Crystal, Symmetry, Case, Functional, Remark, Result
double perovskite NaCa2IO6, -, "N incorporated on the O sublattice, on the 4e position, fractional coordinates 0.18, 0.17, 0.45", r2SCAN with HSE06 band edges, -, transition level above valence band (+1/0) 1.43 eV; transition level below conduction band (+1/0) 3.46 eV; transition level above valence band (0/-1) 2.65 eV; transition level below conduction band (0/-1) 2.24 eV
α-Mg2V2O7, P21/c, interstitial V, r2SCAN with HSE06 band edges, -, transition level above valence band (+1/0) 3.47 eV; transition level below conduction band (+1/0) 1.31 eV; transition level above valence band (0/-1) 3.94 eV; transition level below conduction band (0/-1) 0.84 eV
SrMg2N2, P-3m1, O incorporated on the N sublattice, r2SCAN with HSE06 band edges, -, transition level above valence band (+1/0) 2.90 eV; transition level below conduction band (+1/0) 0.01 eV
alpha-Al2O3, R-3c, Ca on Al's site next to Zn on Al's site, r2SCAN, the host may rearrange around Ca_Al–Zn_Al(+2); the host may rearrange around Ca_Al–Zn_Al(+1), transition level above valence band (+2/+1) -0.22 eV
Ge2TeSe, Pm, N incorporated on the Te sublattice, HSE06, -, transition level above valence band (0/-1) 0.00 eV; transition level below conduction band (0/-1) 0.20 eV
4H-SiC, P63mc, N interstitial defect paired with a Si-on-C antisite defect, HSE06, Si_C–N_i can rearrange into a lower defect, transition level above valence band (+1/-1) 2.30 eV; transition level below conduction band (+1/-1) 0.84 eV
Ba4MgSi2N6, Fddd, H interstitial defect, HSE06, -, transition level above valence band (+1/-1) 1.48 eV; transition level below conduction band (+1/-1) 1.07 eV
Cu2AlBSe4, I-4, H interstitial defect, HSE06, -, transition level above valence band (+1/-1) 0.63 eV; transition level below conduction band (+1/-1) 2.00 eV
cinnabar-type HgSe, -, Ag incorporated on the Hg sublattice, r2SCAN+rVV10 with HSE06 band edges, further charges may be stable, transition level above valence band (+1/-1) 0.24 eV; transition level below conduction band (+1/-1) 1.18 eV
Ba2SrSeO6, Fm-3m, F incorporated on the O sublattice, r2SCAN with HSE06 band edges, -, transition level above valence band (+1/0) 2.98 eV; transition level below conduction band (+1/0) 1.58 eV; transition level above valence band (0/-1) 3.11 eV; transition level below conduction band (0/-1) 1.46 eV
Ag2GeS3, Cmc21, interstitial Ge, r2SCAN with HSE06 band edges, further charges may be stable, transition level above valence band (+2/0) 0.97 eV; transition level below conduction band (+2/0) 0.66 eV
β-Si3N4, P63/m, "B incorporated on the N sublattice, Wyckoff position 2c at (1/3, 2/3, 0.25)", DD-RSH-CAM, -, transition level above valence band (+2/+1) 0.94 eV; transition level below conduction band (+2/+1) 5.98 eV; transition level above valence band (+1/0) 1.49 eV; transition level below conduction band (+1/0) 5.42 eV; transition level above valence band (0/-1) 4.39 eV; transition level below conduction band (0/-1) 2.53 eV
NbO(AsO4), P4/n, "O monovacancy, 2c site (0.25, 0.25, 0.73)", HSE06, further charges may be stable, transition level above valence band (+2/+1) 3.72 eV; transition level below conduction band (+2/+1) 1.12 eV
ZnGa2SiAs4, I-42m, Si-on-Ga antisite defect, HSE06, -, transition level above valence band (+1/0) 1.68 eV; transition level below conduction band (+1/0) 0.00 eV
InAsS3, Cmc21, Ni incorporated on the As sublattice, r2SCAN+rVV10 with HSE06 band edges, -, transition level above valence band (+1/0) 0.00 eV; transition level below conduction band (+1/0) 1.50 eV; transition level above valence band (0/-1) 0.26 eV; transition level below conduction band (0/-1) 1.24 eV; transition level above valence band (-1/-3) 1.07 eV; transition level below conduction band (-1/-3) 0.43 eV
bixbyite Sc2O3, -, Sc monovacancy paired with Al incorporated on the Sc sublattice, PBE0, the host may rearrange around Al_Sc–v_Sc(+2); the host may rearrange around Al_Sc–v_Sc(+1), transition level above valence band (+2/+1) 1.10 eV
LiTiF5, C2/c, Al incorporated on the Ti sublattice, DD-RSH-CAM, further charges may be stable, transition level above valence band (+1/0) 3.84 eV; transition level below conduction band (+1/0) 6.97 eV; transition level above valence band (0/-1) 4.63 eV; transition level below conduction band (0/-1) 6.17 eV
monoclinic ZrO2, P21/c, Al on Zr's site next to Sr on Zr's site, PBE0, the host may rearrange around Al_Zr–Sr_Zr(-1), transition level above valence band (-1/-3) 2.37 eV
HfZrO4, Pc, "W incorporated on the Hf sublattice paired with Sr incorporated on the Hf sublattice, chemically ordered alloy", PBE0, some electrons of Sr_Hf–W_Hf(-5) may be the host's own; Sr_Hf–W_Hf(-5) may not be converged; some electrons of Sr_Hf–W_Hf(-6) may be the host's own; Sr_Hf–W_Hf(-6) may not be converged, transition level above valence band (-5/-6) 5.87 eV
tetragonal MgF2, -, Cl incorporated on the F sublattice, HSE06, further charges may be stable, transition level above valence band (+2/0) 1.46 eV; transition level below conduction band (+2/0) 8.02 eV
PtP2S6, C2, "Br on S's site, site 4c at 0.24 -0.0 0.76", r2SCAN+rVV10 with HSE06 band edges, -, transition level above valence band (+1/0) 0.96 eV; transition level below conduction band (+1/0) 0.96 eV; transition level above valence band (0/-1) 1.77 eV; transition level below conduction band (0/-1) 0.14 eV
CaIn2O4, Fd-3m, interstitial Ca, r2SCAN with HSE06 band edges, further charges may be stable, transition level above valence band (+2/+1) 3.36 eV; transition level below conduction band (+2/+1) 0.20 eV; transition level above valence band (+1/0) 3.51 eV; transition level below conduction band (+1/0) 0.05 eV
MgCd3S4, P-43m, Li incorporated on the Mg sublattice, r2SCAN+rVV10 with HSE06 band edges, -, transition level above valence band (+1/0) 0.33 eV; transition level below conduction band (+1/0) 2.36 eV; transition level above valence band (0/-1) 0.50 eV; transition level below conduction band (0/-1) 2.20 eV
PtGeSe, Pca21, Cl on Se's site, DD-RSH-CAM, further charges may be stable, transition level above valence band (+1/0) 0.65 eV; transition level below conduction band (+1/0) 0.00 eV
Hf2ON2, I4/mmm, interstitial Hf, r2SCAN with HSE06 band edges, further charges may be stable, transition level above valence band (+4/+3) 0.37 eV; transition level below conduction band (+4/+3) 2.65 eV; transition level above valence band (+3/+2) 1.49 eV; transition level below conduction band (+3/+2) 1.54 eV; transition level above valence band (+2/+1) 2.87 eV; transition level below conduction band (+2/+1) 0.15 eV
Li2CaGeO4, I-42m, Ca monovacancy, r2SCAN with HSE06 band edges, -, transition level above valence band (-1/-2) 1.89 eV; transition level below conduction band (-1/-2) 4.29 eV
La3AgSiSe7, P63, Se-on-Si antisite defect, HSE06, -, transition level above valence band (+2/+1) 0.28 eV; transition level below conduction band (+2/+1) 2.08 eV; transition level above valence band (+1/0) 0.65 eV; transition level below conduction band (+1/0) 1.70 eV; transition level above valence band (0/-1) 1.55 eV; transition level below conduction band (0/-1) 0.81 eV
BaGaSnH, P3m1, interstitial Ga, r2SCAN with HSE06 band edges, further charges may be stable, transition level above valence band (+3/+2) 0.17 eV; transition level below conduction band (+3/+2) 0.65 eV; transition level above valence band (+2/+1) 0.21 eV; transition level below conduction band (+2/+1) 0.61 eV; transition level above valence band (+1/0) 0.82 eV; transition level below conduction band (+1/0) 0.00 eV
CaIn2S4, Cccm, H interstitial defect, r2SCAN with HSE06 band edges, further charges may be stable, transition level above valence band (+1/-1) 2.26 eV; transition level below conduction band (+1/-1) 0.85 eV
m-HfO2, -, Ti incorporated on the Hf sublattice paired with In incorporated on the Hf sublattice, PBE0, the host may rearrange around In_Hf–Ti_Hf(+1), transition level above valence band (+1/0) 0.79 eV
olivine-type Ca2SiS4, -, H interstitial defect, HSE06, -, transition level above valence band (+1/-1) 2.41 eV; transition level below conduction band (+1/-1) 1.84 eV
orthorhombic ZnGeN2, Pna21, "C on N's site, site 4a at 0.1 0.14 0.39", r2SCAN with HSE06 band edges, -, transition level above valence band (0/-1) 1.42 eV; transition level below conduction band (0/-1) 1.83 eV